Calculated properties

With r2SCAN, we obtain for neutral germanium on the silicon site (Ge_Si) (site 1 of 6) in GeSi5 (C2) (48-atom host supercell) a theoretical max. energy gap near E_F of 0.667 eV and a theoretical gap between the highest occupied and lowest unoccupied levels of 0.667 eV.

Calculations on silicon replacing indium (Si_In) (site 1 of 3) in InScN2 (Pm) (1 of 6 replaced) with HSE06 (remark: doubtful: it includes the strain energy of another functional's geometry) yield an energy of substitution of 0.31 eV.

With r2SCAN, we obtain for a neutral vacant zinc site (Va_Zn) (site 4 of 4) in Zn8MoTa3 (P3m1) (36-atom host supercell) an average nearest-neighbor outward relaxation at the defect site of -0.049 angstrom and a greatest distance moved by any host atom of 0.233 angstrom.

With PBEsol, we obtain for the Ti3SiO (110) surface (Cmcm) (11.9 Å thick layer) a N(E) within ~0.2 eV of E_F of 0.684 states/eV per atom.

Calculations on BiCaTeSeBr (C2/m) with PET-OMat-S+D3(BJ) (machine-learned potential) yield a bulk modulus K of 24 GPa.

With PET-OMat-S (machine-learned potential), we obtain for Rb5AgAs2 (R-3m) a bulk modulus K of 14 GPa.

Calculations on nickel replacing copper (Ni_Cu) in Ga2ZnCuLa (I-4m2) (1 of 5 replaced) with optB88-vdW yield a N(E) within ~0.4 eV of E_F of 0.508 states/eV per atom.

Calculations on Zr3ScO (Pm-3m) with PBEsol yield a N(E) within ~0.4 eV of E_F of 0.948 states/eV per atom.

With r2SCAN, we obtain for the CoRh (001) surface (C2/m) (17.3 Å thick layer) (remark: doubtful: it includes the strain energy of another functional's geometry) a surface energy γ of 2.15 J/m².

With r²SCAN+SOC, we obtain for the SnTa5 (010) surface (Cmmm) (6.8 Å thick layer) a workfunction of 5.00 eV.

With HSE06, we obtain for germanium replacing gallium (Ge_Ga) in Al4GaP2As3 (R3m) (1 of 4 replaced) a theoretical max. energy gap near E_F of 1.456 eV and a theoretical gap between the highest occupied and lowest unoccupied levels of 0.000 eV.

When undoped Al2O3 (θ, C2/m) is measured, the band gap is 7.4 eV. Calculations on lead replacing aluminum (Pb_Al) (4-fold site) in theta-alumina (1 of 16 replaced) with HSE06 (remark: doubtful: the cell isn't fully relaxed) yield a theoretical max. energy gap near E_F of 2.524 eV, a theoretical gap between the highest occupied and lowest unoccupied levels of 1.242 eV, a total magnetic moment per cell of 1 μ_B and a maximum atom-resolved spin moment of 0.186 μ_B.

Calculations on mercury replacing indium (Hg_In) in InRbCs2I4 (P2/m) (1 of 4 replaced) with SevenNet-l3i5 (machine-learned potential) yield an energy of substitution of 0.82 eV.

With r2SCAN, we obtain for hydrogen replacing oxygen (H_O) in Bi3Se3O (P6_3/m) (1 of 4 replaced) (remark: doubtful) a N(E) within ~0.4 eV of E_F of 0.377 states/eV per atom.

With HSE06, we obtain for a (101) film of MgTi2Ir2 (about 11 Å thick (on the ordered crystal's own axes), with Rh for the outermost Ir) a workfunction of 3.66 eV.

With r²SCAN+D3(BJ)-ATM, we obtain for In2Y6N (Fm-3m) a N(E) within ~0.2 eV of E_F of 0.800 states/eV per atom.

Calculations on oxygen replacing nitrogen (O_N) (site 3 of 3) in VTi4C2N3 (R3m) (1 of 12 replaced) with HSE06 (remark: doubtful: it includes the strain energy of another functional's geometry) yield an energy of substitution of -2.17 eV.

With r²SCAN+D3(BJ), we obtain for BiSnSe3 (R-3) a median optical transition energy of 3.413 eV.

Calculations on the Ga3NiMg2 (010) surface (Cmcm) (4.2 Å thick layer) with HSE06 (remark: doubtful: it includes the strain energy of another functional's geometry) yield a surface energy γ of 1.16 J/m².

With TPSS, we obtain for Al4PtIr3 (P4/mmm) a N(E) within ~0.4 eV of E_F of 0.199 states/eV per atom.

With PBEsol, we obtain for a neutral N vacancy (next to 2 Ta) in La2TaN3O (Immm) (35-atom cell) a theoretical max. energy gap near E_F of 0.724 eV and a theoretical gap between the highest occupied and lowest unoccupied levels of 0.000 eV.

Calculations on Mo substituting for Zr in 1T-ZrTe2 (P-3m1) (1 in 9) with rVV10 (remark: doubtful) yield a N(E) within ~0.4 eV of E_F of 0.384 states/eV per atom, a total magnetic moment per cell of 2.262 μ_B and a maximum atom-resolved spin moment of 1.776 μ_B.

With LDA+U, we obtain for CuDySb2 (P4/nmm) a N(E) within ~0.2 eV of E_F of 0.334 states/eV per atom, a spin polarisation near the Fermi level of -8.62 % and a maximum atom-resolved spin moment of 4.956 μ_B.

With r2SCAN, we obtain for a neutral vacant francium site (Va_Fr) in TlNaFr2F6 (Fm-3m) (40-atom host supercell) (remark: doubtful: the cell's symmetry or starting geometry may have kept it from a lower structure) a maximum atom-resolved spin moment of 0.041 μ_B.